r2SCAN predicts that HfZrTi2Al3 [Amm2] has a density of states within about 0.4 eV of the Fermi level of 0.582 states/eV per atom and an energy of mixing from Hf2Ti2Al3 and Zr2Ti2Al3 in the P6/mmm structure of 1.042 meV/atom.